DFT results

Q: What does HSE give for Sr3V2H2O5(103) surface [Immm] (terminated by half a plane of O, with Sr beneath, from the bulk band edges)?
A: The VBM depth below vacuum is 4.18 eV.

Q: What does r²SCAN+rVV10 with HSE06 band edges give for Sb replacing Te (Sb_Te) in ZnTe [P6_3mc] (2b site (1/3, 2/3, 0.47), under the growth conditions most favorable for the defect)?
A: The formation energy E_f of the defect with charge +1 for a Fermi level at the top of the valence band is 1.15 eV, the formation energy E_f of the defect with charge 0 for a Fermi level at the top of the valence band is 0.79 eV and the formation energy E_f of the defect with charge -1 for a Fermi level at the top of the valence band is 1.25 eV.

Task: estimate the r²SCAN with HSE06 band edges result for antisite Sr on the Sn sublattice (Sr_Sn) in orthorhombic SrSnO3 [Pnma] (remark: further charges may be stable).
Answer: (−1/−2) double acceptor level above the valence band 1.55 eV and (−1/−2) double acceptor level below the conduction band 1.98 eV

Q: What does r²SCAN+rVV10 give for Ba3SrCa2Te6(11-2) surface [C2/m] (Ba3SrCa2Te6-terminated, with Ba3SrCa2Te6 beneath)?
A: The scalar surface stress ½ Tr f (positive if tensile) is 0.6 N/m.

Q: What does r²SCAN give for a neutral O vacancy defect (Vac_O) in AgCuAl2O4 [P-6m2] (Wyckoff site 2g, x = 0, y = 0, z = 0.18, oxygen-rich environment)?
A: The unrelaxed E_form is 5.93 eV and the total moment difference (final − initial) is 0.0 μB.

Q: What does r²SCAN give for Ba3Ho4O9(0001) surface [R32] (Ho-terminated, with 3 O beneath) (remark: 4f levels left out)?
A: The bulk CBM minus lowest unoccupied surface-state energy is 2.43 eV and the scalar surface stress ½ Tr f (positive if tensile) is -2.1 N/m.

Task: estimate the r²SCAN with HSE06 band edges result for an O interstitial (O_i) in ordered Sn0.25Ge0.75O2 [Immm].
Answer: unpaired-electron count n_unp at a net charge of +1 1, unpaired-electron count n_unp at a net charge of 0 0.00 and unpaired-electron count n_unp at a net charge of -2 0.00

Task: estimate the r²SCAN+rVV10 with HSE06 band edges result for Ge replacing As (Ge_As) in Ba3Si2As4 [C2/c] (crystallographic site 8f, atomic coordinates (0.25, 0.2, 0.29)).
Answer: emission linewidth at 300 K for hole capture by the -1 charge state 0.27 eV

Task: estimate the r²SCAN+rVV10 with HSE06 band edges result for interstitial H in Ba2P2Se6 [P21/c] (remark: further charges may be stable).
Answer: ZPL of the conduction-band-to-defect transition (initial charge state 0) 1.95 eV and relaxation energy E_rel (electron capture, initial charge 0) 1.58 eV

Q: What does r²SCAN+rVV10 give for La3SbS6(010) surface [Cmc2_1] (Sb-terminated, with 2 S, S and 3 La beneath)?
A: The computed E_g,surf is 0.59 eV.

Q: What does r²SCAN give for a dilute W solute in Y3Rh2Si3 [Cmcm] (remark: it replaces Rh; with a chemical potential of -1.49 eV for the replaced atom)?
A: The dissolution energy from the elemental solute is 0.79 eV.

Q: What does r²SCAN+U give for ZnInVF6(10-1) surface [C2] (F-terminated, with ZnInVF4 beneath)?
A: The outward displacement of the outermost F atoms relative to the slab centre is 0.18 Å.

Q: What does r²SCAN+U give for alpha-MnMoO4(110) surface (O-terminated, with O and Mn2O4 beneath)?
A: The E_surf is 0.26 J m⁻².

Task: estimate the HSE result for the (001) facet of stranskiite (CuZn2(AsO4)2) (O-terminated, with O and Zn beneath, from the bulk band edges).
Answer: VBM depth below vacuum 8.91 eV

Task: estimate the r²SCAN+U result for a neutral Mg vacancy in MgMn2O4 [I41/amd] (Mg-rich).
Answer: total moment difference (final − initial) 2 μB

Task: estimate the HSE06 on a learned potential's paths result for Li hopping between interstitial positions in RbLiMo3O10 [Pnma] (ion charge: 1, path: the easiest).
Answer: activation energy for migration 0.50 eV